First-principles data

DFT (PBE) predicts that CoNiSi2 (Pmm2, no. 25) (+4.5% shear deformation between [001] and [010]) has an average nearest-neighbor distance of 2.343 Å, a smallest first-neighbour distance of nickel of 2.345 Å and a maximum first-shell bond length around nickel of 2.387 Å.

GFN1-xTB (tight binding) predicts that B2NAs (Pm, no. 6) has a calculated energy band gap of 0.00 eV.